DFT results

compound  symmetry  method  density of states within about 0.2 eV of the Fermi level [states/eV per atom]
CuPtO3  R-3  DFT-LDA  0.768